| crystal | symmetry | theory | per-atom electron population of the occupied V(3d) states | occupied V 3d band center relative to the Fermi level [eV] | per-atom electron population of the occupied W(5d) states | occupied W 5d band center relative to the Fermi level [eV] | per-atom electron population of the occupied Mo(4d) states | occupied Mo 4d band center relative to the Fermi level [eV] |
|---|---|---|---|---|---|---|---|---|
| V₃W₄Mo₄ | No. 12 | DFT (r2SCAN) | 3.9 | -1.70 | 4.9 | -2.74 | 5.3 | -2.66 |